Task: estimate the HSE06 result for Ti on Ge's site in α-quartz GeO2 (P3121) (with the pure elements as reservoirs) (remark: not converged with the cell's size; a hybrid suits this metal reservoir poorly; not checked against measurements).
Answer: formation energy with Fermi level in mid gap -4.20 eV, most stable charge with Fermi level in mid gap 0.00 e and formation energy with Fermi level at valence band top (charge 0) -4.20 eV

Q: What does rev-vdW-DF2 give for cyclo[CH(SiCl3)CHCHCHCH] adsorbed on Sc/Si-terminated ScSi(010) (axes c < a < b) (remark: this method missed its lab check on binding energies; some starts fell apart, so it may be short-lived)?
A: The harmonic free energy of adsorption at 10 Pa (200 °C) is -0.59 eV, the harmonic free energy of adsorption at 10 Pa (300 °C) is -0.31 eV and the harmonic free energy of adsorption at 10 Pa (400 °C) is -0.03 eV.

Q: What does PBE0-D3(BJ)//ωB97X-D3(BJ) give for gas-phase ligand exchange between MoOCl₃ and SiH₃N(CH₃)₂ to form MoO(N(CH₃)₂)Cl₂ and SiH₃Cl (remark: not checked against measurements)?
A: The activation enthalpy at 298 K (from separated reactants, doublet path) is -31.5 kJ/mol.

Q: What does RPBE//rev-vdW-DF2 give for Ni(cyclo[C(CHCH3)CHCHCHCH])(EtCp) adsorbed on Al/Ni-terminated NiAl(110) (remark: the same calculation in rev-vdW-DF2 missed its lab check)?
A: The formation energy (against Ni(s), CH4(g) and H2(g)) is 18.39 eV.